First-principles data

1. C8H5ClN2O [P21/c]: r2SCAN+rVV10 me* (DOS) 3.7 m_e, effective density of states for electrons at room temperature 1.8e+20 per cm³, splitting between the lowest and second-lowest conduction bands 0.00 eV, mh* 5.8 m_e, density-of-states mass md* for holes 8.8 m_e, NV (300 K) 6.5e+20 per cm³
2. Rb2NaScAt6 [Fm-3m]: r2SCAN+rVV10 me* (DOS) 8.5 m_e, effective density of states for electrons at room temperature 6.3e+20 per cm³, splitting between the lowest and second-lowest conduction bands 0.00 eV, mh* 1.0 m_e, density-of-states mass md* for holes 4.2 m_e, NV (300 K) 2.2e+20 per cm³
3. KSn3Br7 [C2/m]: r2SCAN+rVV10 me* (DOS) 0.89 m_e, effective density of states for electrons at room temperature 2.1e+19 per cm³, splitting between the lowest and second-lowest conduction bands 0.74 eV, mh* 0.95 m_e, density-of-states mass md* for holes 2.0 m_e, NV (300 K) 7.1e+19 per cm³
4. KTlFe2Cl8 [C2/m]: r2SCAN+U+rVV10 me* (DOS) 19 m_e, effective density of states for electrons at room temperature 2.1e+21 per cm³, separation between the lowest conduction band and the next one of the same spin 0.00 eV, mh* 5.7 m_e, density-of-states mass md* for holes 5.3 m_e, NV (300 K) 3e+20 per cm³
5. Cs3PbHg2Cl9 [P-3m1]: r2SCAN+rVV10 me* (DOS) 0.25 m_e, effective density of states for electrons at room temperature 3.1e+18 per cm³, splitting between the lowest and second-lowest conduction bands 3.04 eV, mh* 0.49 m_e, density-of-states mass md* for holes 0.78 m_e, NV (300 K) 1.7e+19 per cm³
6. silver hexafluorotitanate [P42/mnm]: r²SCAN me* (DOS) 5.3 m_e, effective density of states for electrons at room temperature 3e+20 per cm³, splitting between the lowest and second-lowest conduction bands 0.05 eV, mh* 11 m_e, density-of-states mass md* for holes 17 m_e, NV (300 K) 1.7e+21 per cm³
7. Ho3Al5O12 [Ia-3d]: r²SCAN me* (DOS) 1.0 m_e, effective density of states for electrons at room temperature 2.6e+19 per cm³, splitting between the lowest and second-lowest conduction bands 0.27 eV, mh* 3.2 m_e, density-of-states mass md* for holes 5.1 m_e, NV (300 K) 2.9e+20 per cm³
8. CeSe2I2 [C2/m]: r2SCAN+rVV10 me* (DOS) 27 m_e, effective density of states for electrons at room temperature 3.4e+21 per cm³, splitting between the lowest and second-lowest conduction bands 0.07 eV, mh* 5.4 m_e, in-plane hole effective mass 6.2 m_e, density-of-states mass md* for holes 7.3 m_e
9. Rb2Li2PuTe4 [C2/m]: r2SCAN+rVV10 me* (DOS) 6.2 m_e, effective density of states for electrons at room temperature 3.9e+20 per cm³, separation between the lowest conduction band and the next one of the same spin 0.05 eV, mh* 2.3 m_e, density-of-states mass md* for holes 4.0 m_e, NV (300 K) 2e+20 per cm³
10. Li2Sr8B20O36(B2O5)(OH)2 [P-1]: r²SCAN me* (DOS) 1.1 m_e, effective density of states for electrons at room temperature 2.7e+19 per cm³, splitting between the lowest and second-lowest conduction bands 0.77 eV, density-of-states mass md* for holes 18 m_e, NV (300 K) 1.9e+21 per cm³, energy separation between the two highest valence bands 0.35 eV
11. Na3NbS4 [Fdd2]: r²SCAN me* (DOS) 1.5 m_e, effective density of states for electrons at room temperature 4.6e+19 per cm³, splitting between the lowest and second-lowest conduction bands 0.04 eV, mh* 12 m_e, density-of-states mass md* for holes 7.2 m_e, NV (300 K) 4.9e+20 per cm³
12. C5H15B10IO2 [P-1]: r2SCAN+rVV10 me* (DOS) 6.1 m_e, effective density of states for electrons at room temperature 3.8e+20 per cm³, splitting between the lowest and second-lowest conduction bands 0.04 eV, density-of-states mass md* for holes 20 m_e, NV (300 K) 2.3e+21 per cm³, energy separation between the two highest valence bands 0.03 eV
13. PbTm2S4 [Pnma]: r²SCAN me* (DOS) 4.2 m_e, effective density of states for electrons at room temperature 2.1e+20 per cm³, splitting between the lowest and second-lowest conduction bands 0.00 eV, mh* 1.5 m_e, density-of-states mass md* for holes 2.9 m_e, NV (300 K) 1.2e+20 per cm³
14. Ba4Fe2PtO10 [Cmce]: r2SCAN+U me* (DOS) 4.5 m_e, effective density of states for electrons at room temperature 2.4e+20 per cm³, separation between the lowest conduction band and the next one of the same spin 0.00 eV, ΔE from CBM to opposite-spin CBM 0.99 eV, mh* 3.4 m_e, density-of-states mass md* for holes 2.4 m_e
15. W3Te4Se2 [P3m1]: r2SCAN+rVV10 me* (DOS) 1.1 m_e, effective density of states for electrons at room temperature 3e+19 per cm³, splitting between the lowest and second-lowest conduction bands 0.95 eV, mh* 0.78 m_e, density-of-states mass md* for holes 1.4 m_e, NV (300 K) 4.2e+19 per cm³
16. BaSrSn [F-43m]: r²SCAN me* (DOS) 2.3 m_e, effective density of states for electrons at room temperature 8.5e+19 per cm³, splitting between the lowest and second-lowest conduction bands 1.02 eV, mh* 1.5 m_e, density-of-states mass md* for holes 5.1 m_e, NV (300 K) 2.9e+20 per cm³
17. K3CeP2S8 [P21/c]: r2SCAN+rVV10 me* (DOS) 16 m_e, effective density of states for electrons at room temperature 1.6e+21 per cm³, separation between the lowest conduction band and the next one of the same spin 0.00 eV, ΔE from CBM to opposite-spin CBM 0.58 eV, density-of-states mass md* for holes 13 m_e, NV (300 K) 1.2e+21 per cm³
18. BaCu2S2 [I4/mmm]: r²SCAN me* (DOS) 0.48 m_e, effective density of states for electrons at room temperature 8.4e+18 per cm³, splitting between the lowest and second-lowest conduction bands 1.21 eV, mh* 1.5 m_e, density-of-states mass md* for holes 3.9 m_e, NV (300 K) 1.9e+20 per cm³
19. Zn2MnTe3 [Cc]: r2SCAN+rVV10 me* (DOS) 1.8 m_e, effective density of states for electrons at room temperature 6.1e+19 per cm³, separation between the lowest conduction band and the next one of the same spin 0.02 eV, mh* 0.98 m_e, density-of-states mass md* for holes 2.1 m_e, NV (300 K) 7.5e+19 per cm³
20. KAl(SeO4)2 [P-3]: r²SCAN me* (DOS) 0.63 m_e, effective density of states for electrons at room temperature 1.3e+19 per cm³, splitting between the lowest and second-lowest conduction bands 0.94 eV, mh* 3.7 m_e, density-of-states mass md* for holes 6.1 m_e, NV (300 K) 3.8e+20 per cm³
21. NaPaCl6 [R-3]: r2SCAN+rVV10 me* (DOS) 45 m_e, effective density of states for electrons at room temperature 7.7e+21 per cm³, splitting between the lowest and second-lowest conduction bands 0.20 eV, mh* 8.4 m_e, density-of-states mass md* for holes 24 m_e, NV (300 K) 3e+21 per cm³
22. Ge2Ta2O8(SO4) [Cc]: r²SCAN me* (DOS) 11 m_e, effective density of states for electrons at room temperature 8.7e+20 per cm³, splitting between the lowest and second-lowest conduction bands 0.00 eV, mh* 7.1 m_e, density-of-states mass md* for holes 8.3 m_e, NV (300 K) 6e+20 per cm³
23. Na3CrPu2Se6 [C2/m]: r²SCAN me* (DOS) 2.5 m_e, effective density of states for electrons at room temperature 1e+20 per cm³, separation between the lowest conduction band and the next one of the same spin 0.02 eV, ΔE from CBM to opposite-spin CBM 1.22 eV, mh* 0.71 m_e, density-of-states mass md* for holes 0.64 m_e
24. RbLaTiSe4 [P21/m]: r2SCAN+rVV10 me* (DOS) 3.9 m_e, effective density of states for electrons at room temperature 1.9e+20 per cm³, splitting between the lowest and second-lowest conduction bands 0.07 eV, mh* 1.0 m_e, density-of-states mass md* for holes 2.3 m_e, NV (300 K) 8.5e+19 per cm³